Task: estimate the r2SCAN result for wurtzite AlN doped with 16.7% In on the cation sites ((0001) film at +2% biaxial strain, one quasi-random Al40In8N48 cell) (remark: the same calculation in r2SCAN+rVV10 missed its lab check).
Answer: electromechanical coupling kt² 9.2 %

Task: estimate the PBEsol result for Pca2₁ Hf0.5Zr0.5O2 with 6.25% Ce on the cation sites (clamped to the polar phase's (111) plane at -2% biaxial strain, in its own lowest orientation, one quasi-random Hf15Zr15Ce2O64 cell) (remark: not checked against measurements).
Answer: shortest edge of the pseudocubic cell 5.039 Å, middle edge of the pseudocubic cell 5.055 Å and longest edge of the pseudocubic cell 5.208 Å

Task: estimate the optB86b-vdW on r²SCAN geometries result for Ru_Ni in NiSi (space group No. 62) (rich limits set by the pure elements or spontaneous vacancies, ignoring other compounds) (remark: not checked against measurements).
Answer: solution energy (Ni-rich, Ru from bulk Ru) -0.05 eV and solution energy (Si-rich, Ru from bulk Ru) -1.03 eV

Task: estimate the r²SCAN with semicore states result for a Zn atom (bonded to 4 O at 1.94 to 2.10 Å) (the lower in coupling of 2 such) in amorphous InGaZnO4 with a low mass density of 5.24 g cm⁻³ (defect-free, quenched sample 6) (remark: such values missed their lab check; a learned potential made the glass; the sign means little, as η is near 1).
Answer: quadrupole coupling C_Q of ⁶⁷Zn 17.8 MHz

Task: estimate the optB88-vdW//rev-vdW-DF2 result for the reaction SiH3CH3* → SiH2CH3* + H* on Ni-terminated δ-Ni2Si(100) (axes b < a < c) (remark: the same calculation in rev-vdW-DF2 missed its lab check; it probably has a faster way to split).
Answer: activation barrier from the adsorbed reactant 0.21 eV and energy of the transition state relative to the gas-phase reactant -1.45 eV

Task: estimate the RPBE on rescaled r²SCAN geometries result for an additional O atom in a-Mo2C (mean over cells, without zero-point energy) (remark: not checked against measurements; for H in metallic glasses such barriers are mostly above the measured ones; a learned potential made the glass).
Answer: activation energy of permeation (per atom, from triplet O2 gas) 0.37 eV and activation energy of diffusion 2.31 eV

Task: estimate the DD-PBE0 result for O at an interstitial site in a-Ga2O3 (at a site where it rests at charge 0 as a peroxide ion, with O bonded to Ga at 1.88 Å, Ga at 2.08 Å, and O bonded to Ga at 1.88 Å, Ga at 2.01 Å) (remark: a learned potential made the glass; not checked against measurements, and a related check on crystals missed; a single hole may be bound too weakly; one site in one model; a lower form of another sort isn't counted).
Answer: effective correlation energy U -0.82 eV

Task: estimate the RPBE//rev-vdW-DF2 result for Ru(CH3C(O)CHC(CH2)O)(acac)(CO)2 adsorbed on Ru(0001) precovered with 15.7 Si per nm² (1.59 nm² cell, acac: acetylacetonate) (remark: the same calculation in rev-vdW-DF2 missed its lab check on clean surfaces; an adsorbed state may be short-lived; the search may have missed a lower arrangement of the layer).
Answer: formation energy (against Ru(s), CH4(g), H2O(g) and H2(g)) 16.70 eV and change in adsorption energy from the clean surface (positive if weaker) 0.02 eV

Q: What does RPBE-D3//r²SCAN+rVV10 give for H2O2(ads) on Si0.5Ge0.5(100)-(2×1)-Cl, with two Cl per dimer, one on each atom (coverage 0.82 per nm², reacted: split into 2 × OH (on Si), 1 O-O bond opened) (remark: not checked against measurements; one random arrangement of the alloy; other products may be lower)?
A: The reactive adsorption energy from the gas (negative if exothermic) is -3.54 eV.

Task: estimate the DD-PBE0 on HSE06 geometries result for Ga_Hf in ordered Hf0.5Zr0.5O2 (space group No. 7) (polar orthorhombic phase, Hf and Zr in alternate (001) planes, charge +1, spin 1, about C1 symmetry, nucleus: Hf with 7 O at 2.02 to 2.23 Å, 3.76 Å from the atom with the most spin) (remark: a lower, rearranged state exists; the isotropic part lacks core polarization).
Answer: isotropic ¹⁷⁷Hf hyperfine coupling a -12.2 MHz and axial ¹⁷⁷Hf hyperfine coupling b (A∥ = a + 2b) -0.30 MHz

Task: estimate the r²SCAN+rVV10 result for (2,4-dimethylpentadienyl)(ethylcyclopentadienyl)ruthenium adsorbed on bare Mo(110) (coverage 0.89 per nm², intact) (remark: partly dissociated, with a bond stretched by over 18%).
Answer: deformation energy of the surface 0.39 eV, deformation energy of the adsorbate 8.05 eV, interaction energy of the deformed adsorbate and surface -12.05 eV and nonlocal dispersion term of the adsorption energy -1.37 eV

Q: What does r²SCAN+rVV10 give for a single Fe adatom on bare monoclinic HfO2(-111) (unreacted with the surface) (remark: this method missed its lab check; rests on an intact structure that is metastable against reacting with the surface)?
A: The binding energy against the free atom (positive if bound) is 2.05 eV.

Task: estimate the harmonic transition-state theory on r²SCAN+rVV10//rev-vdW-DF2 result for the reaction SiH3OCH(CH2N(CH3)2)(CH3)* → SiH2OCH(CH2N(CH3)2)(CH3)* + H* on Cu(111) (remark: the same calculation in rev-vdW-DF2 missed its lab check on barriers; it probably has a faster way to split; DFT didn't follow the whole path).
Answer: log10 of the forward rate constant in s⁻¹ (200 °C) 13.0, log10 of the forward rate constant in s⁻¹ (300 °C) 13.1, log10 of the forward rate constant in s⁻¹ (400 °C) 13.1, log10 of the backward rate constant in s⁻¹ (300 °C, per site at unit coverages) 4.9 and log10 of the reaction probability per collision from the gas (300 °C) 0.0

Q: What does LC-ωPBE give for Si DB with Si_2O backbonding near the Al2O3/Si(001) interface (0.6 Å into the Si from interface 1, the upper (001) face of Si against Al2O3, total charge 0, reaction: Si• + H2O → Si-OH + H) (remark: one path at one site in one model; the released atom ends up bonded, not free; an end point may not be fully relaxed; not checked against measurements)?
A: The energy of the final state relative to the neutral dangling bond alone and H2O in the gas is -0.54 eV.

Q: What does RPBE give for an ordered alloy with Sc substituting for 1 of 2 Al atoms in AlN (space group No. 186) (wurtzite structure, neutral AlScN2 cell of symmetry P3m1, Sc fills whole (0001) planes, in tension along [0001], other stresses relaxed)?
A: The true tensile stress (at 15% tensile strain) is 23.9 GPa, the true tensile stress (at 17.5% tensile strain) is 25.1 GPa, the true tensile stress (at 20% tensile strain) is 24.8 GPa and the true tensile stress (at 22.5% tensile strain) is 22.7 GPa.

Task: estimate the r²SCAN + Boltzmann transport with a constant mean free path result for NbNiSi (space group No. 62) (r2SCAN structure, axes b < a < c) (remark: this method missed its lab check; the bands' parts of the mean Hall coefficient nearly cancel, so unequal scattering could change even its sign).
Answer: apparent carrier density from the size of the mean Hall coefficient at 295 K 3.80 ×10²² cm⁻³ and Hall mobility at 295 K per nm of mean free path 0.918 cm²/(V s)